[PBEsol ΔSCF on r²SCAN+rVV10 geometries] bare TiN(100), surface Ti atom (bonded to 5 N, and to F of the adsorbate; level with the adsorbate-free surface's top heavy atom; Ti-N 2.03 to 2.24 Å, Ti-adsorbate F 2.03 Å; one of 2 alike) beside intact adsorbed WF6, coverage 0.86 per nm² (remark: its lab check passed, but had no case like this; its calibration, in a metal, may not carry over): Ti 2p3/2 core-level binding energy relative to EF (calibrated against one experimental peak) = 455.06 eV
[r²SCAN ΔSCF on r²SCAN+rVV10 geometries] TiSi2(001) (Strukturbericht C54, clean surface), surface Ti atom (bonded to 8 Si, and to C of the adsorbate; level with the adsorbate-free surface's top heavy atom) beside reacted SiMe3Cl (split into C3H9Si (on Si and Ti) and Cl (on Ti)), at a coverage of 0.64/nm² (remark: its lab check passed, but had no case like this; the thin slab distorts; the surface is metastable, as it has a lower form; its calibration, in a metal, may not carry over; other products may be lower): Ti 2p3/2 core-level binding energy relative to EF (calibrated against one experimental peak) = 453.94 eV